Computed values

Crystal & Space group & System & Method & Remark & Result \\
\hline
SrYAl$_{4}$ & I$\bar{4}$m2 & - & r2SCAN & - & formation enthalpy -0.32 eV/atom \\
HfSnO$_{4}$ & C2/c & -0.75% biaxial strain in the (100) plane & MACE-MPA-0 (machine-learned potential) & - & strain energy per atom 1.616 meV per atom; avg. in-plane stress (+ = tension) -2.992 GPa \\
Ba$_{2}$FeO$_{3}$ & Immm & - & PBEsol & - & density ρ 6.382 g/cm^3; nearest-neighbor distance averaged over all atoms 2.152 Å; a-axis lattice constant 3.911 Å; c-axis lattice parameter 12.84 Å; average nearest-neighbor distance at the 7-coordinate Ba site 2.737 Å \\
CoCuAu$_{8}$ & Cmmm & - & LDA & not the ground state & net magnetization 0.14 μB per atom \\
CaAl$_{3}$Ge & Cm & on the lattice of CaGa3Ge & HSE06 & - & theoretical electronic band gap 0.00 eV \\
Na$_{2}$AgCl$_{3}$ & Immm & +1% biaxial strain in the (001) plane & HSE06 & - & frequency of the lowest Γ-point optical mode (negative values denote imaginary frequencies) 53.69 cm⁻¹ \\
LuScCu$_{2}$O$_{2}$Te$_{2}$ & P4mm & - & PBEsol+U+D3(BJ)-ATM & - & total (electronic + ionic) dielectric constant 21.1 \\
ordered CdSe$_{0.75}$Te$_{0.25}$ & Pmmm & - & r2SCAN & - & density of electronic states g(E) within roughly 0.2 eV on either side of the Fermi level 0.175 states/eV per atom \\
ordered Ga$_{0.75}$Al$_{0.25}$As$_{0.5}$Sb$_{0.5}$ & R3m & -2% uniaxial strain along [1-100] & MACE-MPA-0 (machine-learned potential) & without LO-TO splitting & highest optical phonon frequency at Γ 338 cm⁻¹ \\
ordered AuHgScTe$_{0.5}$S$_{2.5}$ & P1 & - & PBEsol & - & volume 24.5 Å³/atom \\
Fe$_{3}$Al (triiron aluminide) & Fm$\bar{3}$m & +2% biaxial strain in the (001) plane & SevenNet-0 (machine-learned potential) & - & volume 12.0 Å³/atom \\
Zn$_{2}$SnS$_{4}$ & I$\bar{4}$ & - & WC & - & formation enthalpy -0.61 eV/atom \\
LiNbO3-type ZnTiO3 & R3c & -4.5% uniaxial strain along [0001] & PBEsol & without LO-TO splitting & highest optical phonon frequency at Γ 776 cm⁻¹ \\
BaPbTe$_{2}$ & R$\bar{3}$m & - & PBEsol & - & total (electronic + ionic) dielectric constant 26.2 \\
ZrNi$_{2}$P$_{2}$ & I4/mmm & -1% biaxial strain in the (100) plane & PBEsol & - & theoretical electronic band gap 0.00 eV \\
Nb$_{4}$N$_{3}$ & R$\bar{3}$m & - & r2SCAN & - & formation enthalpy -1.01 eV/atom \\
Mg2AgGaTe4 & I-42m & +4.5% uniaxial strain along [001] & HSE06 & - & mean strain normal to the load axis -1.679 % \\
LiNbO3-type zinc metastannate & R3c & +1.5% uniaxial strain along [0001] & r2SCAN & - & volume 11.3 Å³/atom \\
Cs$_{2}$KOI & P4/mmm & - & r²SCAN+D4 & - & volume 36.9 Å³/atom \\
Ba$_{6}$SnS$_{8}$ & Fm$\bar{3}$m & - & LDA & - & m$_{h}$* (harmonic average over directions) 0.769 m_0 \\
Mn$_{2}$RuAl$_{3}$ & P4/mmm & - & r2SCAN & doubtful & volume 13.6 Å³/atom \\
MgCd$_{2}$S$_{3}$ & I$\bar{4}$m2 & +0.5% uniaxial strain along [001] & GLLB-SC & - & theoretical electronic band gap 3.26 eV \\
HP3-silicon disulfide & - & -1.6% biaxial strain in the (110) plane & HSE06 & - & theoretical direct band gap 4.260 eV \\
Al$_{2}$BAs$_{3}$ & I$\bar{4}$m2 & at 8 GPa & rSCAN & - & volume 18.2 Å³/atom \\